Mo6W3Nb2 (110) (space group #12), slab thickness = 8.8 Å; rMS-RPBEl (remark: doubtful: it includes the strain energy of another functional's geometry); γ_surf 3.14 J/m²
Al2GaAuLa (100) (space group #44), slab thickness = 8.6 Å; HSE03 (remark: doubtful: it includes the strain energy of another functional's geometry); γ_surf 1.21 J/m²
Ca2Mg3Ir (space group P63/mmc), (10-10) surface, 5.1 Å film; HSE06 (remark: doubtful: it includes the strain energy of another functional's geometry); γ_surf 0.69 J/m²
Mg2C3 (space group Pnnm), (100) surface, 15.8 Å film; GGA-PBEsol; γ_surf 1.48 J/m²
Ba2Se3 (space group P-1), (001) surface, 6.5 Å film; r²SCAN; γ_surf 0.29 J/m²
Zr2Hf3CN4 (110) (space group #139), slab thickness = 4.5 Å; r²SCAN (remark: doubtful: it includes the strain energy of another functional's geometry); γ_surf 1.73 J/m²
ZnGePAs (010) (space group #9), slab thickness = 11.8 Å; WC (remark: doubtful: it includes the strain energy of another functional's geometry); γ_surf 0.77 J/m²
Al5Ag (10-10) (space group #164), slab thickness = 9.9 Å; HSE06 (remark: doubtful: it includes the strain energy of another functional's geometry); γ_surf 0.94 J/m²
PdRb2H2 (001) (space group #139), slab thickness = 6.3 Å; AM05; γ_surf 0.09 J/m²
TaMoNiAl (space group F-43m), (110) surface, 6.5 Å film; r2SCAN+rVV10; γ_surf 2.58 J/m²
BiHfMg (100) (space group #129), slab thickness = 8.7 Å; r2SCAN+SOC; γ_surf 1.08 J/m²
L10 HgPt (110), slab thickness = 4.2 Å; r2SCAN+rVV10; γ_surf 1.25 J/m²
TaZr4C4 (100) (space group #87), slab thickness = 7.3 Å; SevenNet-0 (machine-learned potential); γ_surf 1.94 J/m²
CsRbPtC2 (space group P3m1), (11-20) surface, 8.2 Å film; HSE06; γ_surf 0.32 J/m²
Zr3N4 (11-20) (space group #166), slab thickness = 6.8 Å; GGA-PBEsol; γ_surf 2.07 J/m²
Ga3In2P2Sb3 (010) (space group #8), slab thickness = 4.2 Å; r²SCAN; γ_surf 0.44 J/m²